Calculated properties

compound & space group & system & method & linear thermal expansion coefficient at 300 K from molecular dynamics with a universal interatomic potential [ppm/K] \\
\hline
PaRu2Al & P4/mmm & temperature: 1600 & PET-MAD, by classical dynamics at 300 K & 9.1 \\
Ca3Ni4Ga4 & I-43m, no. 217 & temperature: 1400 & PET-MAD, by classical dynamics at 300 K & 14.3 \\
BaY15Pt16P16 & Fmm2, no. 42 & temperature: 1200 & PET-MAD, by classical dynamics at 300 K & 12.3 \\
B27 titanium monosilicide & - & temperature: 1600 & PET-MAD, by classical dynamics at 300 K & 9.5 \\
Zr3GaN & Cmcm, no. 63 & temperature: 1600 & PET-MAD, by classical dynamics at 300 K & 8.9 \\
Nb3AlC & Cmcm & temperature: 1600 & PET-MAD, by classical dynamics at 300 K & 8.2 \\
Ca2OsAl3 & P63/mmc, no. 194 & temperature: 1500 & PET-MAD, by classical dynamics at 300 K & 13.7 \\
TiGeSb & P4/nmm, no. 129 & temperature: 1600 & PET-MAD, by classical dynamics at 300 K & 14.9 \\
Sc2Fe3Si & P63/mmc, no. 194 & temperature: 1600 & PET-OMat, by classical dynamics at 300 K & 14.6 \\
Sc5Te4 & I4/m & temperature: 1600 & PET-OMat, by classical dynamics at 300 K & 17.1 \\
MgZr2N3 & Pnma & temperature: 1600 & PET-MAD, by classical dynamics at 300 K & 9.2 \\
CoAl5 & I4/mcm, no. 140 & temperature: 1600 & PET-MAD, by classical dynamics at 300 K & 13.8 \\